Calculated properties

At the HSE06 level, LiSrTa2O6(OH) [Ama2, No. 40] shows a calculated band gap of 3.87 eV.